DD-PBE0 on HSE06 geometries predicts that Ti on Ga's site in zinc-blende GaAs (F-43m) (charge -1, spin 1, about Td symmetry, nucleus: As with 4 Ga at 2.44 to 2.45 Å, 6.21 Å from the atom with the most spin, mean of 12 alike) has an eQV_zz/h at the ⁷⁵As nucleus of -8.92 MHz and a local spin population from Voronoi analysis of 0.003 electrons.
DD-PBE0 gives H_i defect in amorphous Sn-Zn oxide, cation ratio Sn:Zn = 1:1 (site average) (remark: a learned potential made the glass; not checked against measurements) an E$_{a}$,min (single proton hop to another O, q = +1) of 0.70 eV.
rev-vdW-DF2//r2SCAN+rVV10 gives the reaction Sn(SCH3)* + F* + CH3SH(g) → Sn(SCH3)2* + HF(g) at a top Sn atom (originally bonded to 6 F) on (001) SnF$_{4}$ surface (lateral cell area of 1.65 nm²) (remark: not checked against measurements; a state may be metastable) a reaction energy for uptake of the ligand of 0.15 eV.
PBEsol ΔSCF on r2SCAN+rVV10 geometries predicts that a surface Ta atom (bonded to 5 N, and to N of the adsorbate; 0.6 Å below the adsorbate-free surface's top heavy atom) beside intact adsorbed HNMe2 on uncovered, distorted (100) face of TaN in its cubic phase (at a coverage of 0.65/nm²) (remark: its lab check passed, but had no case like this; the thin slab distorts; the surface is metastable, as it has a lower form; the slab is probably too thin, so it may be 0.4 eV off) has a binding energy offset of the tantalum 4f7/2 photoemission peak from the substrate's own peak of -0.15 eV.